{"compound": "clean TiN (100) facet", "system": "dicarbonyl(cyclopentadienyl)(ethyl)ruthenium adsorbed on a full inhibitor layer of acetic acid (bound by AcOH → C2H3O2* + ½ H2; 5.6 per nm²), less one molecule per cell,, 1.78 nm² periodic slab model", "method": "r2SCAN+rVV10", "nearest-neighbor distance from the molecule's C to surface Ti [Å]": 3.18, "Ru height of the precursor above the pristine layer's top heavy atom [Å]": 1.0, "adsorbate net charge from Bader analysis [e]": -0.01}
{"compound": "clean TiC (100) facet", "system": "bis(ethylcyclopentadienyl)ruthenium adsorbed, 1.21 nm² periodic slab model", "method": "r2SCAN+rVV10", "nearest-neighbor distance from the molecule's C to surface Ti [Å]": 2.84, "adsorbate net charge from Bader analysis [e]": -0.07}